DFT (r2SCAN) gives LiLa2AuO2Te2 (P-4m2) (+1.5% biaxial strain in the (001) plane) a static ε_r of 22.3.

r²SCAN+D3(BJ)-ATM predicts that ordered Si₀.₇₅Ge₀.₂₅SSe (P1, No. 1) (remark: doubtful: it includes the strain energy of another functional's geometry) has an energy of mixing ΔE_mix (reference states: GeSSe and SiSSe, both in space group Cc) of -1.674 meV atom⁻¹.